First-principles data

## AgBr$_6$CsInRb (space group F$\bar{4}$3m)
MACE-MPA-0 (machine-learned potential) results
remark: doubtful: the cell and its end members may not have kept one structure
E$_{mix}$ (ref. Cs$_2$AgInBr$_6$ and Rb$_2$AgInBr$_6$, both Fm$\bar{3}$m): 0.491 meV/atom